Computed values

| crystal | symmetry | theory | result |
|---|---|---|---|
| CsMgSbBr6 | P312 | HISS | calculated smallest direct gap 4.153 eV |
| K2PbF6 | P-3m1, trigonal | HSE06 hybrid DFT | ΔE_f -2.47 eV atom⁻¹ |